First-principles data

r2SCAN+rVV10 predicts that SiF4 on fluorinated anatase TiO2(101) (5.2 terminal and 5.2 bridging F per nm²) (molecular adsorption, coverage 0.86 nm⁻²) has a net Bader charge on the adsorbate of 0.00 e and a vacuum level shift on adsorption of -0.01 eV.
rev-vdW-DF2 predicts that H2 adsorbed on Mo(321) precovered with 3.0 (CH3)3CN per nm² (1.67 nm² cell) (remark: the layer rearranges into a higher form than its reference, and a lower one may exist; an adsorbed state may be short-lived; it may split as it lands; the layer has a lower arrangement that the search missed; the search may have missed a lower arrangement of the layer) has a net Bader charge on the adsorbate of -0.21 e, a work function change on adsorption of -0.05 eV and a highest harmonic wavenumber of the adsorbate of 2218 cm-1.
rev-vdW-DF2 gives CH2CCHC(CH2)O adsorbed on Al-terminated NiAl(100) a net Bader charge on the adsorbate of -2.59 e, a work function change on adsorption (one adsorbate per 1.0 nm²) of -0.30 eV and a highest harmonic wavenumber of the adsorbate of 3081 cm-1.
rev-vdW-DF2 predicts that adsorbed CH2CC on Si/Ti-terminated Ti5Si3(0001) (remark: the program warned about an electronic state) has a net Bader charge on the adsorbate of -1.69 e, a work function change on adsorption (one adsorbate per 1.44 nm²) of 0.04 eV and a highest harmonic wavenumber of the adsorbate of 3098 cm-1.
rev-vdW-DF2 gives Al(C2H5)3 on the Al/Rh-terminated (110) surface of RhAl at an initial F coverage of 9.9 atoms nm⁻² (lateral cell area: 1.01 nm²) (remark: the surface itself rearranges; the layer rearranges into a lower form than its reference; it may split as it lands; the layer has a lower arrangement that the search missed; the search may have missed a lower arrangement of the layer; may include a further rebuilding of the surface) a net Bader charge on the adsorbate of 0.80 e, a work function change on adsorption of -1.01 eV and a highest harmonic wavenumber of the adsorbate of 3071 cm-1.
rev-vdW-DF2 predicts that NH2NH adsorbed on the Rh(111) surface with 1.9 preadsorbed EtCp ligands per nm² (lateral cell area: 1.57 nm²) has a net Bader charge on the adsorbate of -0.20 e, a work function change on adsorption of -0.27 eV and a highest harmonic wavenumber of the adsorbate of 3360 cm-1.
r2SCAN+rVV10 gives C2H6 on an otherwise clean Al(111) surface (molecular adsorption, coverage 0.91 nm⁻²) (remark: some Bader basins are ill defined) a net Bader charge on the adsorbate of -0.04 e.
rev-vdW-DF2 predicts that SiH3* on NbSi2(10-12) (Si-terminated) with 9.1 Cl per nm² pre-adsorbed (lateral cell area: 1.53 nm²) (remark: the surface itself rearranges; the layer rearranges into a lower form than its reference; an adsorbed state may be short-lived; the layer has a lower arrangement that the search missed; the search may have missed a lower arrangement of the layer; may include a further rebuilding of the surface) has a net Bader charge on the adsorbate of 0.17 e, a work function change on adsorption of -0.07 eV and a highest harmonic wavenumber of the adsorbate of 2249 cm-1.